Calculated properties

Compound  Space group  Functional  Calculated energy gap [eV]
monoclinic SrO2  C2/c  DFT (PBEsol)  3.00